Simulation summary

orthorhombic Ba4Au3Sn (space group #25) / r²SCAN / bulk modulus 32 GPa
orthorhombic ZnAlMoO4 (space group #63) / r2SCAN+U / bulk modulus 188 GPa
V3Cr2Ru (space group P4/mmm) / r²SCAN / bulk modulus 172 GPa
hexagonal BaSr4InAl5 (space group #187) / r²SCAN / bulk modulus 34 GPa
C17H14N2O (space group P-1) / r2SCAN+rVV10 / bulk modulus 12 GPa
hexagonal Ti2PtP2 (space group #194) / r²SCAN / bulk modulus 160 GPa
orthorhombic CaYPdAu (space group #38) / r²SCAN / bulk modulus 71 GPa
cubic AuZr2S4 (space group #227) / r²SCAN / bulk modulus 92 GPa
BaGa2O4 (space group P63) / r²SCAN / bulk modulus 80 GPa
tetragonal YPdB4 (space group #139) / r²SCAN / bulk modulus 191 GPa
orthorhombic VNiPt2 (space group #59) / r²SCAN / bulk modulus 263 GPa
La2CoZnSb (space group P4/mmm) / r2SCAN+rVV10 / bulk modulus 69 GPa